Task: estimate the r²SCAN result for the (150) surface of Ca2CdAs2 (Cmc21).
Answer: surface energy γ 0.78 J/m2

Task: estimate the r²SCAN result for the (101) orthorhombic TbMgNi surface (Cmcm) (non-spin-polarized).
Answer: surface energy γ 1.09 J/m2

Task: estimate the r²SCAN result for the (201) orthorhombic Sc4Sb3Se surface (Cmmm).
Answer: surface energy γ 0.51 J/m2

Task: estimate the r²SCAN result for the (110) monoclinic Ag2CdSiSe2S2 surface (Pc).
Answer: surface energy γ 0.25 J/m2

Task: estimate the r2SCAN+rVV10 result for the (100) surface of Bi2Se2S (Pnma).
Answer: surface energy γ 0.28 J/m2

Q: What does r²SCAN give for the (0001) surface of Ti2P (P-62m)?
A: The surface energy γ is 2.16 J/m2.

Task: estimate the r²SCAN result for the (10-13) trigonal Zr5N4 surface (P-3m1).
Answer: surface energy γ 1.56 J/m2

Task: estimate the r²SCAN result for the (13-1) monoclinic Cu2AlSe3 surface (Cc).
Answer: surface energy γ 0.52 J/m2

Q: What does r²SCAN give for the (113) tetragonal Al2SbAs surface (P-4m2)?
A: The surface energy γ is 0.80 J/m2.

Q: What does r²SCAN give for the (201) FeSi-type PtAl surface?
A: The surface energy γ is 1.79 J/m2.

Task: estimate the r²SCAN result for the (100) tetragonal Ni4CuZn3 surface (I4/mmm) (non-spin-polarized).
Answer: surface energy γ 2.08 J/m2

Task: estimate the r²SCAN result for the (211) A15 Mo3Sn surface.
Answer: surface energy γ 2.32 J/m2

Task: estimate the r2SCAN+rVV10 result for the (001) monoclinic HgAu2SnSe3S surface (Cm).
Answer: surface energy γ 0.29 J/m2

Q: What does r2SCAN+rVV10 give for the (010) orthorhombic Sc3Bi2Se surface (Fddd)?
A: The surface energy γ is 0.59 J/m2.

Q: What does r²SCAN give for the (-111) surface of Ta3Ni7 (P-1) (no spin)?
A: The surface energy γ is 2.77 J/m2.

Task: estimate the r2SCAN+U+rVV10 result for the (010) CrVO4-type vanadium(III) orthophosphate surface (Cmcm).
Answer: surface energy γ 1.12 J/m2

Task: estimate the r²SCAN result for the (010) orthorhombic Fe13Ni3 surface (Amm2).
Answer: surface energy γ 2.47 J/m2

Q: What does r²SCAN give for the (114) tetragonal Ta5Ga3 surface (I4/mcm)?
A: The surface energy γ is 2.58 J/m2.

Task: estimate the r²SCAN result for the (311) murdochite-type Mg6MnO8 surface (remark: may be polar).
Answer: surface energy γ 2.15 J/m2

Task: estimate the r²SCAN result for the (111) surface of B2 MgAu (Pm-3m).
Answer: surface energy γ 1.06 J/m2

Q: What does r²SCAN give for the (101) tetragonal TaNbAl6 surface (P4/mmm)?
A: The surface energy γ is 2.07 J/m2.

Q: What does r²SCAN give for the (010) orthorhombic Ca3ZnAl4O10 surface (Pca21)?
A: The surface energy γ is 1.48 J/m2.

Task: estimate the r²SCAN result for the (110) surface of Sr5La6Nb4O24 (I41/a).
Answer: surface energy γ 1.05 J/m2

Task: estimate the r²SCAN result for the (001) monoclinic Fe2Al3Si3 surface (P21/c) (non-spin-polarized).
Answer: surface energy γ 1.77 J/m2

Q: What does r²SCAN give for the (105) tetragonal Mg4Ag5Cd surface (P4/mmm)?
A: The surface energy γ is 0.93 J/m2.

Task: estimate the r²SCAN result for the (211) cubic ZrFe4Al surface (F-43m).
Answer: surface energy γ 2.22 J/m2

Task: estimate the r²SCAN result for the (02-21) rhombohedral Cu6Ge surface (R-3m).
Answer: surface energy γ 1.51 J/m2

Q: What does r2SCAN+rVV10 give for a (110) slab of orthorhombic NaInCl4 (sodium tetrachloroindate) (Pbcn)?
A: The surface energy γ is 0.19 J/m2.

Q: What does r2SCAN+rVV10 give for the (10-2) surface of Bi3SbTe6 (P21/m)?
A: The surface energy γ is 0.20 J/m2.

Task: estimate the r²SCAN result for the (312) orthorhombic Zr5TiN6 surface (Cmcm).
Answer: surface energy γ 1.99 J/m2

Q: What does r²SCAN give for the (100) tetragonal LaAg2Al2 surface (P4/nmm)?
A: The surface energy γ is 1.19 J/m2.

Q: What does r2SCAN+rVV10 give for the (112) surface of Ca4As2Te (I-42d)?
A: The surface energy γ is 0.86 J/m2.